Calculated properties

A (11-20) slab of Au15 Pd2 Sr2 (#166) was studied in r²SCAN, where its surface energy equals 0.9 J/m2. B1 Bi1 Ca3 O3 (#194) was studied in HSE06 with spin-orbit coupling, where its excess of the least direct gap over the band gap by HSE06 with spin-orbit coupling equals 0.00 eV and its narrowing of HSE06's band gap by spin-orbit coupling equals 0.49 eV. Al1 O3 Ti1 (#148) (bands: r2scan, kelvin: 600) was studied in r2SCAN+DMFT on the frontier bands at 600 K, where its instantaneous local moment along one axis by DMFT on the frontier bands equals 1 μB. A (001) slab of Ga3 In8 Mg1 N8 Ni26 Pd2 (#6) was studied in r²SCAN, where its adsorption energy of whole CO2 in r2SCAN equals -0.62 eV. Within r²SCAN, a (10-4) slab of Ag5 Cu1 O8 V2 (#1) is found to have a surface energy of 0.5 J/m2. Within r2SCAN, at 300 K with vibrations, Al1 B1 Mg1 O5 Zn1 (#55) is found to have a volume at 300 K with vibrations by r2SCAN of 9.16 Å³ per atom. LiBaSr2Mg2CuP4 (P3) was studied in HSE, where its theoretical band gap equals 1.3 eV. Al2 Ni3 Si2 (#166) was studied in r²SCAN, where its net magnetic moment equals 0.0 μB/atom. Within r²SCAN, Sc2SeSCl2 (P2/c) is found to have an electronic permittivity by r2SCAN of 5.22. KSr4Ti2Ta6Ru16Sn8 (I4mm) was studied in r2SCAN+rVV10 (remark: the magnetic order is undecided), where its largest atomic moment equals 0.07 μB, its magnetisation equals 0.00 T, its size of the spin polarisation at Fermi level equals 9 % and its lead of parallel spins over the best other order equals 0.0 meV per magnetic atom. Within r²SCAN, K1 O4 Y1 Zr1 (#26) is found to have a shear modulus of 64 GPa and a Young's modulus of 162 GPa. Within HSE06+D3, F24 P8 Pt1 Ru1 (#5) is found to have a theoretical band gap with spin-orbit coupling of 2.99 eV, a density of 2.93 g/cm³ and an energy above competing phases of 86 meV/atom. Within r2SCAN+rVV10, S4 Ta3 (#164) is found to have a volume of 17 Å³/atom. indium selenide bromide (#160) was studied in G0W0@r2SCAN (with r2SCAN's spin-orbit coupling added), where its theoretical least direct gap by G0W0 with spin-orbit coupling equals 2.84 eV and its theoretical excess of the least direct gap over the band gap by G0W0 with spin-orbit coupling equals 0.19 eV. Within HSE, a neutral O monovacancy in zinc orthoborate (#2) is found to have a change of the net moment by a vacancy of 0.00 μB. Within r²SCAN, a (111) slab of B1 Ni1 Ta1 (#63) (remark: on (111), C next to Ta, H to B and Ta) is found to have a barrier to splitting adsorbed CH4 in r2SCAN of 0.77 eV, a barrier to splitting gaseous CH4 in r2SCAN of 0.47 eV, an energy of CH4's fragments side by side in r2SCAN of -0.24 eV and a transition-state energy for splitting CH4 in r2SCAN of 0.47 eV. Co3 H4 O8 P2 (#166) was studied in r2SCAN+U+rVV10, where its formation energy equals -1.5 eV/atom. Within RPBE, the (001) surface of V2OsB2 (Pmmn) is found to have an adsorption energy of N by RPBE of -0.63 eV, an adsorption energy of SH by RPBE of -2.29 eV and an adsorption energy of N less that of SH by RPBE of 1.66 eV. Within r²SCAN, N3 Sc1 Zn3 (#164) is found to have a net magnetic moment of 0.0 μB/atom. Within r²SCAN, YOF (Pnma) is found to have a density of 5.57 g/cm³, an energy above competing phases of 48 meV/atom and a cohesive energy of 6.77 eV/atom. As measured, YOF (rhombohedral, R-3m) has a density of 5.23 g/cm³ (powder, X-ray density, X-ray diffraction). 3R-copper aluminum oxide was studied in r2SCAN+rVV10, where its shear modulus equals 89 GPa and its Young's modulus equals 231 GPa. cubic dititanium carbide was studied in r²SCAN, where its net magnetic moment equals 0.0 μB/atom. Within r2SCAN+D4, Bi3 Te4 (#166) is found to have a density of 7.75 g/cm³, an energy above competing phases of 70 meV/atom and a states at Fermi level of 0.47 per eV per atom. Within HSE, Ag1 As1 Br5 Ca2 Y1 (#166) is found to have a theoretical band gap of 2.3 eV. Within r2SCAN+U+rVV10, Ag2 Mn1 O6 Te1 (#163) is found to have a shear modulus of 20 GPa and a Young's modulus of 57 GPa. Within r2SCAN+U, Cu2 F6 Si1 (#205) is found to have a density of 3.76 g/cm³ and an energy above competing phases of 111 meV/atom. Zr5IrTe3 (C2/m) was studied in r²SCAN, where its volume equals 24 Å³/atom. Within HSE, Cu11 Ga1 O16 Rb1 Sr3 (#8) is found to have a net magnetic moment of 0.0 μB/atom. Within HSE, Al2 Bi1 O6 Y1 (#31) is found to have a theoretical band gap of 4.2 eV. Within HSE, Pb1 Sn3 Te4 (#221) is found to have a theoretical least direct gap of 0.24 eV. Within r²SCAN, Nb8 O14 Sr1 (#55) is found to have an electronic permittivity by r2SCAN of 10.95. Ga1 Hf5 La3 S10 Se3 (#12) was studied in r²SCAN, where its volume equals 23 Å³/atom.